DFT results

| Crystal | Symmetry | Case | Method | Remark | Result |
|---|---|---|---|---|---|
| CH₃OH(a) → CH₃(a) + OH(a) on iodine-precovered molybdenum (321) at 6.3 I nm⁻² | - | in-plane cell area 1.11 nm² | r2SCAN+rVV10//rev-vdW-DF2 | not checked against measurements | reaction energy for separately adsorbed reactants and products -1.53 eV |
| alpha-cristobalite SiO₂ (101) surface carrying 4.9 × 10¹⁴ single silanols/cm² | - | band of the O-H stretch of weakly hydrogen-bonded OH bonded to Si (the 2nd highest in wavenumber of 3 such; one mode per cell) at the reacting site after the step O-H* + HfI4 → O-HfI3* + HI, in-plane cell area of 1.6 nm² | HSE06-D3(BJ) | such values missed their lab check in r2SCAN+rVV10; the product may have lower forms | vibrational frequency in the harmonic approximation 3780 cm⁻¹ |
| MgO | Fm-3m | vanadium (V, which isn't a vacancy) on Mg's site, charge +2, spin 1/2, about D4h symmetry | PBEsol on HSE06 geometries | - | total spin population on the Mg atoms 0.01 electrons; total spin population on the O atoms 0.06 electrons; total spin population on the V atoms 0.93 electrons |
| ferroelectric o-phase (Pca21) Hf₀.₅Zr₀.₅O₂ (001) layer between two grounded Mo (110) contacts | - | 8 cation planes thick, ordered alloy, bcc Mo strained to fit the film, abrupt single-domain model, polarization counted from cubic fluorite, with 1/6 O removed for each outermost cation at its top interface, at the bottom electrode | RPBE on r2SCAN+rVV10 geometries | the same calculation in r2SCAN+rVV10 missed its lab check; includes any change in the interface's bonding | ferroelectric modulation of the electron barrier height (polarisation away from minus towards the electrode) 0.05 eV |